First-principles data

rock salt GaN, +1.5% biaxial strain in the (110) plane, other dimensions held by LDA => energy relative to the unstrained cell 7.406 meV/atom, mean in-plane stress, positive in tension 8.800 GPa
rhombohedral In₂Al₃P₅ in R3m, +1.5% biaxial strain in the (10-10) plane by r²SCAN => electron effective mass 0.37 m_e